Simulation summary

CuAl2 (I4/mcm, #140), substitutional-interstitial Ru-O pair (Ru on the Cu site), θ phase structure, 96-site supercell by r²SCAN (remark: not checked against measurements; may not be converged with the k-mesh; only an order of magnitude, with no vibrational entropy) => log10 of the equilibrium pairing constant (the pairs' concentration over the product of the lone atoms', all per host atom, in dilute solution at 100 °C) 3.1, log10 of the equilibrium pairing constant (the pairs' concentration over the product of the lone atoms', all per host atom, in dilute solution at 400 °C) 2.3